r²SCAN gives InPd₂Sr₂ (C2/c) a density of states within about 0.4 eV of the Fermi level of 0.435 states/eV per atom.
r2SCAN+D3(BJ)+SOC predicts that a neutral Te vacancy (next to 4 In and 2 Li) in LiInTe2 (P4/mmm) (32-atom cell, from the pure elements) (remark: doubtful: it includes the strain energy of another functional's geometry) has a defect formation energy of 1.1 eV.
PBE predicts that the (010) facet of Ti₂SiTe₆ (C2/m) (slab thickness = 7.3 Å) has an ionization energy of 5.2 eV.
LDA gives the (110) facet of Al₃Rh (P4/mmm) (slab thickness = 10.1 Å) a density of states within about 0.2 eV of the Fermi level of 0.612 states/eV per atom.
vdW-DF-C09 predicts that In₂Ca (Cmcm) (at a (101̄0) biaxial strain of +1%) has a density of states within about 0.4 eV of the Fermi level of 0.180 states/eV per atom.
PBE predicts that the (101̄1) facet of lonsdaleite (C) (12.5 Å film with H-terminated surfaces) has an ionization energy of 3.1 eV.
MACE-MPA-0+D3(BJ) (machine-learned potential) gives the (112̄0) facet of Ga₃B₂As₄Sb (R3m) (slab thickness = 5.8 Å) a surface energy of 0.5 J/m2.
SCAN gives the (111) facet of antifluorite Li₂Te (slab thickness = 14.9 Å) an ionization energy of 4.7 eV.
revPBE+D3(BJ) predicts that a freestanding sheet of CdCl₂ (R3̄m) (5-layer stack) has a cleavage energy of 0.3 J/m2.
PBEsol predicts that the (010) facet of ordered Zr₀.₅Ti₀.₅Si₂ (Pmmn) (slab thickness = 3.6 Å) (remark: doubtful: it includes the strain energy of another functional's geometry) has a surface energy of 1.9 J/m2.
PBEsol gives the (001) facet of pyrite PdSe₂ (slab thickness = 15.8 Å) a density of states within about 0.2 eV of the Fermi level of 0.568 states/eV per atom.
PBEsol gives the Rh_Al⁰ defect (site 3 of 5) in Al₅Rh (Amm2) (36-atom supercell) a density of states within about 0.4 eV of the Fermi level of 0.361 states/eV per atom.